Calculated properties

Crystal, Symmetry, System, Method, Remark, Result
O vacancy near the amorphous SiO₂/β-Ga₂O₃(010) interface, -, "within a-SiO₂, 4.3 Å beyond interface 1, first shell of 2 Si", HSE06, one site in one model; shallow levels aren't counted; a nearby site is lower; a lower state of another sort isn't counted, "equilibrium charge state for EF at EV of β-Ga₂O₃ 2 e; lowest-formation-energy charge state, EF at CBM of β-Ga₂O₃ 0.00 e"
"InP:B (F-43m, [B] = 1.2×10²¹ cm⁻³, 6.25% of the In sublattice)", -, "ordered neutral dopants, r2SCAN+rVV10 lattice parameters of the pristine host, spin-orbit coupling neglected", HSE06 on r2SCAN geometries, not checked against measurements, "VBM shift upon doping, with host-core alignment 0.000 eV; spectral weight retained by the valence band edge 90 %; B contribution to the valence band maximum 0.7 %; ΔEC on doping (host-core aligned) -0.225 eV; spectral weight retained by the conduction band edge 93 %; B character of the CBM 3.3 %"
reactant complex of the gas-phase ligand exchange Ir(EtCp)(CO)2 + Al(CH3)3 → Ir(CH3)(CO)2 + Al(EtCp)(CH3)2, -, spin multiplicity 1, ωB97X-D3(BJ), -, d(Al–C) for the bond formed by the reaction 3.26 Å; Al-C Mayer bond order (bond formed by the reaction) 0.05
C, Fd-3m, "Ge on C's site next to Mg on C's site, net spin 1 μB at charge +1 and 0 μB at charge 0", DD-r2SCAN, "it has rearranged away from the named sites; from an extrapolated curve; such barriers missed their lab check, and real ones can be far lower", "classical activation energy for hole capture at charge 0, from the CC diagram 0.83 eV"
Ni₂Al₃, No. 164, "S at a vacancy trap on the Al sublattice, energetically preferred site on the Al sublattice", RPBE on rescaled r2SCAN geometries, "not checked against measurements; the lowest interstitial has a host atom off its site, which may take a high barrier to reach; in the undisturbed crystal it would dissolve less, bind to vacancies more strongly and perhaps move faster; includes the vacancy's move to another kind of site", log₁₀ cv for 50% S trapping at 100 °C (cv in vacancies per host atom) -32.9; log₁₀ cv for 50% S trapping at 400 °C (cv in vacancies per host atom) -18.5; log₁₀ cv for 50% S trapping at 800 °C (cv in vacancies per host atom) -11.8
monolayer HfSe2 on a polar monolayer of α-In2Se3-type In2Te3, -, "2×2 on √3×√3 cells, rotated by 30°, the polar layer strained to fit, the polar layer's dipole away from HfSe2, which lies on its sixfold side", rev-vdW-DF2, not checked against measurements, "step in the planar-averaged electrostatic potential, upper vacuum minus lower -0.942 V"
(2×1)-reconstructed Si₀.₅Ge₀.₅(100) surface with each dimer atom capped by a single hydrogen atom, -, "reaction Si-H* + Si2Cl6 → Si-Si(SiCl3)Cl2* + HCl (ligand exchange on a hydrogen-ended surface; SiCl3 = trichlorosilyl), surface cell area 1.22 nm²", r2SCAN+rVV10, one random arrangement of the alloy, "zero-point energy correction to the activation energy from the adsorbed state -0.07 eV; ZPE correction to the transition state energy, referenced to the separated reactants -0.06 eV; ZPE shift of the initial-state adsorption energy (before reaction) 0.02 eV; difference in zero-point energy between the separated products and the separated reactants (products minus reactants) -0.04 eV"
initially adsorbate-free Al(110) slab with F added at an areal density of 1.1 nm⁻², -, "recoil ejection of F from the surface, single recoil event of 6.581 eV, outermost F knocked outward at 0° to the surface normal, 1 F-Al bond to the substrate, 0.90 nm² supercell at 0 K", r2SCAN molecular dynamics, the fragment may still share charge with the slab where its flight was stopped, magnetic moment from the spin density inside the F's atomic spheres at a simulation time of 74.97 fs 0.44 μ_B
single Sr atom on freestanding monolayer 1H-WS₂ with one W and its six coordinating S atoms removed, -, -, r2SCAN+rVV10, this method missed its lab check; the empty opening is metastable, "depth of the deepest binding site below the free-atom energy (positive if bound) 5.77 eV; saddle-point energy for permeation relative to the free atom -4.81 eV; energy change on moving one Sr atom from the bulk to its most stable site -3.80 eV; energy relative to bulk Sr at the transition state for passing through -2.83 eV; ΔE at the most stable site, relative to an adatom on the defect-free sheet -4.52 eV; saddle-point energy for permeation through the sheet, relative to an adatom on the pristine sheet -3.55 eV"
θ-aluminum oxide, -, "Al-site Si, 4-fold O-coordinated Al site, mean distance 1.77 Å, total magnetic moment 0 μB for q = +1 and 1 μB for q = 0", HISS, one charge is never the lowest (negative U); this method missed its lab check, (+/0) thermodynamic transition level above the valence band edge 7.11 eV; (+/0) thermodynamic transition level below the conduction band edge 0.73 eV
Rh atom dissolved interstitially in amorphous Si₄O₅N₂, -, "+3 charge state, Fermi level at the middle of the gap, averaged over supercells using the most stable site in each", r2SCAN, not checked against measurements; a learned potential made the glass, heat of solution relative to bulk Rh 8.75 eV; E_sol (ref. free Rh atom) 3.35 eV
niobium at the [11̄0] tilt Σ11 (113) symmetric coincidence-site-lattice grain boundary in FCC Rh, -, one impurity atom per 0.84 nm², RPBE, the same calculation in r2SCAN missed its lab check, "lowest segregation energy, referenced to a substitutional site in bulk Rh (negative values favour segregation) -0.04 eV"